Calculated properties

- orthorhombic Au5Mg3PdZn3 [Imm2]: DFT-PBEsol (remark: doubtful: the cell and its end members may not have kept one structure) energy of mixing from MgPd2Zn and MgAu2Zn in the I4/mmm structure 1.831 meV/atom
- orthorhombic CaIn4Ni(110) slab [Cmcm], slab thickness = 4.2 Å: PET-OMat-S (machine-learned potential) surface energy 0.7 J/m2
- hexagonal In2Rh(10-10) slab [P-62m], slab thickness = 12.8 Å: hybrid DFT (HSE06) work function 4.0 eV
- Sr3AsSb [Pmmn]: DFT (LDA) mean electron mass 0.13 m_e
- trigonal HfPt4Se9Te [P3m1], neutral tellurium-on-selenium antisite defect (TeSe) (site 4 of 9), 45-atom cell, chemical potentials of the pure elements: PET-MAD-S 1.6 (machine-learned potential) (remark: doubtful: it includes the strain energy of another functional's geometry) defect formation energy 0.2 eV
- SrAgP [P63/mmc], (11-20) surface, 6.5 Å film: hybrid DFT (HSE06) computed band gap 0.7 eV
- rhombohedral Ag3Pt3Te8 [R-3m], iodine dopant on a tellurium site (ITe) (next to 1 Ag and 3 Pt), site fraction 1/16: r2SCAN+SOC density of states within about 0.4 eV of the Fermi level 0.552 states/eV per atom
- MgCd3SSe3 [Cm], (010) surface, 10.6 Å film: TASK electron affinity 3.1 eV